First-principles data

According to HSE06, Zr migration by the interstitial mechanism in SiC (P63mc) (4H, charge 0, unpaired electrons: 2) (remark: If the spin changes on the way, to 0 unpaired electrons, the barrier in r2SCAN could be as low as 1.45 eV; If the spin changes on the way, to 0 unpaired electrons, the barrier in HSE06 could be as low as 1.50 eV) has a 2D migration barrier in the (0 0 1) plane of 1.97 eV.
According to r²SCAN, Si migration by the interstitial mechanism in GaP (zinc-blende, charge 0) has a migration energy E$_{m}$ for 3D transport of 0.90 eV.
At the RPA+ on HSE06's orbitals level, Cr migration by the interstitial mechanism in Ga2O3 (β-phase, charge +3, unpaired electrons: 3) (remark: In r2SCAN a form with the displaced host atom further from the guest, or the host further rearranged, lies up to 0.3 eV below the lowest compact form; By the program's test, r2SCAN's top is a crossing of two electronic states, and not a smooth saddle; this method missed its lab check) shows a ΔE$_{m}$ ([0 0 1] direction) of 1.38 eV.
According to RPA+ on HSE06's orbitals, In$_\text{i}$ migration in zinc-blende ZnS (triply positive) (remark: In r2SCAN a form with the displaced host atom further from the guest, or the host further rearranged, lies up to 0.3 eV below the lowest compact form; this method missed its lab check) has a migration energy E$_{m}$ for 3D transport of 1.60 eV.
According to r2SCAN+rVV10 on a learned potential's paths, Te migration by the vacancy mechanism in ZnTe (F-43m) (charge: -2, path: the easiest) has an activation energy for migration of 1.85 eV.
At the r²SCAN level, Y migration by the vacancy mechanism in GeO2 (P42/mnm) (rutile, on Ge's site, paired with a vacancy of Ge, charge -5) (remark: The guest and the vacancy have formal charges of one sign, so they may repel, and be kept together only by the definition) shows a 2D migration barrier in the (1 1 0) plane of 2.62 eV, a highest saddle-point energy for solute jumps of 2.38 eV and an upper-bound estimate of the three-dimensional migration energy barrier of 2.91 eV.
According to r²SCAN, Zn$_\text{i}$ migration in zircon-type ZrSiO$_{4}$ (doubly positive) has a barrier to migration in the [0 0 1] direction of 0.03 eV and an upper-bound estimate of the three-dimensional migration energy barrier of 2.10 eV.
According to HSE06, Cu$_\text{i}$ migration in bulk 2H-MoS$_{2}$ (singly positive) has a 2D migration barrier in the (0 0 1) plane of 0.38 eV.
According to r²SCAN, Na$_\text{i}$ migration in hexagonal La$_{2}$O$_{3}$ (singly positive) has a 2D migration barrier in the (0 0 1) plane of 1.58 eV and an upper-bound estimate of the three-dimensional migration energy barrier of 2.82 eV.
According to r2SCAN+rVV10 on a learned potential's paths, Cu$_\text{i}$ migration in kesterite-type ZnCu$_{2}$GeTe$_{4}$ (path: the easiest) has an activation energy for migration of 0.17 eV.
At the CCSD(T) embedded in RPA+ level, C$_\text{i}$ migration in wurtzite AlN (doubly negative) (remark: In r2SCAN a form with the displaced host atom further from the guest, or the host further rearranged, lies up to 0.1 eV below the lowest compact form; this method missed its lab check) shows a migration energy E$_{m}$ for 3D transport of 1.74 eV.
According to r2SCAN on a learned potential's paths, Sr migration by the vacancy mechanism in Ruddlesden–Popper Sr3Ti2O7 (I4/mmm) (charge: 2, path: the easiest) has an activation energy for migration of 1.77 eV.